rev-vdW-DF2 predicts that the reaction Cu(hfac)(cod)* → Cu(cyclo[CH<sub>2</sub>CH<sub>2</sub>CHCHCH<sub>2</sub>CHCHCH])(hfac)* + H* on Al-terminated θ-CuAl<sub>2</sub>(001) precovered with 3.8 CH<sub>3</sub> per nm² (1.83 nm² cell, cod: 1,5-cyclooctadiene, hfac: hexafluoroacetylacetonate) (remark: this method missed its lab check on clean surfaces' barriers; the surface itself rearranges; the search may have missed a lower arrangement of the layer; the clean surface's value is doubtful) has a TS energy shift, covered minus clean surface, gas-referenced of 0.32 eV. optB88-vdW//rev-vdW-DF2 predicts that the reaction Si3H8* → SiH3SiH2* + SiH3* on Ni/Si-terminated NiSi(111) precovered with 1.9 dmap per nm² (1.54 nm² cell, dmap: 1-dimethylamino-2-propoxide) (remark: the same calculation in rev-vdW-DF2 missed its lab check on clean surfaces' barriers; the layer has a lower arrangement that the search missed; getting through the layer probably has a higher barrier; only an estimate, as no saddle converged; the clean surface's cell may differ in width) has a TS energy shift, covered minus clean surface, gas-referenced of -0.20 eV. rev-vdW-DF2 predicts that the reaction CH3OH* → CH3* + OH* on Ir(111) precovered with 2.5 Me-amd per nm² (1.61 nm² cell, Me-amd: N,N'-dimethylacetamidinate) (remark: this method missed its lab check on clean surfaces' barriers; a lower path, on which other bonds change too, may exist; it binds differently on the clean surface; the clean surface's cell may differ in width) has a TS energy shift, covered minus clean surface, gas-referenced of -0.08 eV. rev-vdW-DF2 predicts that conversion of surface-bound Mo((CH<sub>3</sub>)<sub>3</sub>CN)2Cl<sub>2</sub> into Mo(CH<sub>3</sub>C(CH<sub>2</sub>)(CH<sub>3</sub>)N)((CH<sub>3</sub>)<sub>3</sub>CN)Cl<sub>2</sub>* and an adsorbed H atom on a (110) molybdenum surface with 11.4 coadsorbed Si atoms per nm² (surface cell area 1.75 nm²) (remark: this method missed its lab check on clean surfaces' barriers; the surface itself rearranges; the clean surface was searched harder than the layer) has a TS energy shift, covered minus clean surface, gas-referenced of 4.07 eV. rev-vdW-DF2 predicts that the reaction Sc(acac)3* → Sc(CH3C(O)CHC(CH2)O)(acac)2* + H* on Al/Sc-terminated Al3Sc(111) precovered with 15.3 Al per nm² (2.03 nm² cell, acac: acetylacetonate) (remark: this method missed its lab check on clean surfaces' barriers; the surface itself rearranges; the layer rearranges into a higher form than its reference, and a lower one may exist; it binds differently on the clean surface) has a TS energy shift, covered minus clean surface, gas-referenced of 1.15 eV. optB88-vdW//rev-vdW-DF2 predicts that CH<sub>3</sub>OH* → CH<sub>2</sub>OH* + H* on Rh(111) precovered with 11.9 F/nm² (surface cell area 1.01 nm²) (remark: the same calculation in rev-vdW-DF2 missed its lab check on clean surfaces' barriers; the barrier may be too high, as the path starts above the reactants' lowest state; only an estimate, as no saddle converged; it binds differently on the clean surface) has a TS energy shift, covered minus clean surface, gas-referenced of 0.05 eV. r2SCAN+rVV10//rev-vdW-DF2 gives the reaction Ru(cymene)(tmm)* → Ru(cymene)* + tmm* on Ru(0001) precovered with 7.5 NH per nm² (1.59 nm² cell, cymene: p-cymene, tmm: trimethylenemethane) (remark: the same calculation in rev-vdW-DF2 missed its lab check on clean surfaces' barriers; the layer has a lower arrangement that the search missed; the layer rearranges into a lower form than its reference; the clean surface's value is doubtful; only an estimate, as no saddle converged; it binds differently on the clean surface) a TS energy shift, covered minus clean surface, gas-referenced of 2.25 eV. RPBE//rev-vdW-DF2 gives cleavage of SiH<sub>3</sub>Cl* into SiH<sub>3</sub>* + Cl* on a CoSi<sub>2</sub>(111) slab terminated by Si and pre-covered by 1.3 diisopropylacetamidinate per nm² (1.49 nm² cell, iPr-amd: N,N'-diisopropylacetamidinate) (remark: the clean surface's cell may differ in width; it binds differently on the clean surface) a TS energy shift, covered minus clean surface, gas-referenced of 0.73 eV. rev-vdW-DF2 predicts that SiH<sub>3</sub>Cl* dissociation into SiH<sub>2</sub>Cl* and H* on the Si-terminated (112) surface of tetragonal WSi<sub>2</sub> with 6.4 preadsorbed Br atoms per nm² (surface cell area 1.24 nm²) (remark: this method missed its lab check on clean surfaces' barriers; the layer has a lower arrangement that the search missed; the surface itself rearranges; the layer rearranges into a higher form than its reference, and a lower one may exist; the clean surface's value is doubtful; it binds differently on the clean surface) has a TS energy shift, covered minus clean surface, gas-referenced of 0.93 eV. optB88-vdW//rev-vdW-DF2 predicts that the reaction Ti(CH3)Cl3* → Ti(CH2)Cl3* + H* on Si-terminated C54-TiSi2(111) precovered with 17.6 Ti per nm² (1.36 nm² cell) (remark: the same calculation in rev-vdW-DF2 missed its lab check on clean surfaces' barriers; the program warned about an electronic state; the clean surface was searched harder than the layer; the clean surface's value is doubtful) has a TS energy shift, covered minus clean surface, gas-referenced of -5.00 eV. r2SCAN+rVV10//rev-vdW-DF2 gives the formation of SiCl<sub>3</sub>* and H* from SiHCl<sub>3</sub>* on the Co/Si-terminated CoSi(100) slab with PF<sub>3</sub> preadsorbed at a surface density of 4.3 nm⁻² (surface cell area 1.17 nm²) (remark: the same calculation in rev-vdW-DF2 missed its lab check on clean surfaces' barriers; the slab's lower magnetic state isn't used; it binds differently on the clean surface; the clean surface's value is doubtful; the top lies below the separated reactants or products) a TS energy shift, covered minus clean surface, gas-referenced of 0.50 eV. optB88-vdW//rev-vdW-DF2 predicts that the Ni(CH<sub>2</sub>CHCH)* → Ni* + CH<sub>2</sub>CHCH* step on a NiAl(110) surface terminated by both Al and Ni and precovered with 6.4 Al(CH<sub>3</sub>) per nm² (surface cell area 0.94 nm²) (remark: the same calculation in rev-vdW-DF2 missed its lab check on clean surfaces' barriers; the layer rearranges into a higher form than its reference, and a lower one may exist; it binds differently on the clean surface) has a TS energy shift, covered minus clean surface, gas-referenced of -0.03 eV. optB88-vdW//rev-vdW-DF2 predicts that the reaction IrCl(CO)3* → IrCl(CO)2* + CO* on Si-terminated IrSi(011) (axes b < a < c) precovered with 3.8 N(CH3)2 per nm² (1.57 nm² cell) (remark: the same calculation in rev-vdW-DF2 missed its lab check on clean surfaces' barriers; the saddle has no imaginary mode on a rigid slab; it binds differently on the clean surface; the top lies below the separated reactants or products) has a TS energy shift, covered minus clean surface, gas-referenced of 0.55 eV. r2SCAN+rVV10//rev-vdW-DF2 gives the reaction HCl* → Cl* + H* on Al-terminated Al3Ta(110) precovered with 9.3 C per nm² (1.4 nm² cell) (remark: the same calculation in rev-vdW-DF2 missed its lab check on clean surfaces' barriers; the layer has a lower arrangement that the search missed; the barrier may be far too high, as the path may not begin at the reactant's lowest pose; the surface itself rearranges; the layer rearranges into a higher form than its reference, and a lower one may exist; the search may have missed a lower arrangement of the layer; may include a further rebuilding of the surface) a TS energy shift, covered minus clean surface, gas-referenced of 0.00 eV. r2SCAN+rVV10//rev-vdW-DF2 gives the reaction TiI4* + H* → TiI3* + HI* on Al-terminated Al3Ti(110) precovered with 17.1 H per nm² (1.4 nm² cell) (remark: the same calculation in rev-vdW-DF2 missed its lab check on clean surfaces' barriers; the surface itself rearranges; the layer rearranges into a higher form than its reference, and a lower one may exist; close to its periodic image, so may depend on the cell's size; the search may have missed a lower arrangement of the layer; the clean surface's value is doubtful) a TS energy shift, covered minus clean surface, gas-referenced of 1.10 eV. rev-vdW-DF2 gives the reaction Al(CH3)2Cl* → Al(CH3)2* + Cl* on Al/Co-terminated CoAl(110) precovered with 6.6 CO per nm² (0.91 nm² cell) (remark: this method missed its lab check on clean surfaces' barriers; it binds differently on the clean surface; the clean surface's value is doubtful) a TS energy shift, covered minus clean surface, gas-referenced of 1.16 eV.